DFT results

| Formula | Case | Functional | Remark | Result |
|---|---|---|---|---|
| C2 on MnP-type RhSi(011), Si-terminated, in the b < a < c axis setting | - | rev-vdW-DF2 | - | net atoms-in-molecules (AIM) charge of the adsorbate -1.71 e; ΔWF on adsorption, 1.58 nm² per adsorbate 0.04 eV; ω_max of the adsorbate (harmonic) 1631 cm⁻¹ |
| (benzene)(1,3-cyclohexadiene)ruthenium adsorbed on amorphous SiO2 with 4.1 OH per nm² | molecular adsorption, coverage 0.69 nm⁻² | r2SCAN+rVV10 | one small patch, and a learned potential made the glass; the surface is metastable, as it has a lower form | net QTAIM charge of the adsorbate 0.09 e; vacuum-level change caused by the adsorbate -0.23 eV |